Calculated properties

1. Li2AuNpO6 in C2/m: r2SCAN cell volume per atom 12.6 Å³/atom